Calculations on Sn₃Ge₂ in P3̄ with r²SCAN yield an enthalpy of formation of 0.0 eV atom⁻¹.
With r2SCAN+rVV10, we obtain for MoCoPd₃P₅ in Pmn2₁ a magnetization M of 0.0 Bohr magnetons per atom.
Calculations on CaBi2SnO8 in P2 with r²SCAN yield a ρ_calc of 7.36 g/cm³, a signed distance to the hull of all other phases (positive above) of 64 meV/atom and a cohesive energy of 4.26 eV atom⁻¹.
Calculations on MnZrN₂ in P3m1 with r²SCAN yield a computed energy band gap of 1.1 eV.
Calculations on ScZrMnB₆ in Pbam with r²SCAN yield a volume per atom of 9 Å^3/atom.
With r2SCAN+rVV10, we obtain for the (3 1 2) AuAs₃ surface in I4̄2d a surface energy σ of 0.5 J/m².
With r²SCAN, we obtain for ZnGa2SiAs4 in I-42m a ρ_calc of 5.00 g/cm³, a signed distance to the hull of all other phases (positive above) of 1 meV/atom and a cohesive energy of 3.28 eV atom⁻¹.
With r2SCAN+DMFT at 600 K with a fixed double counting, paramagnetic, we obtain for Sc3Nb2Fe8Zn2 in I-4 (double counting: fixed, bands: r2scan, kelvin: 600) a DMFT gap in the paramagnetic phase of 0.0 eV, a maximum single-axis long-lived local moment of the paramagnetic phase from DMFT of 0.69 Bohr magnetons and a maximum root-mean-square z component of the instantaneous local moment in DMFT of 1.94 Bohr magnetons.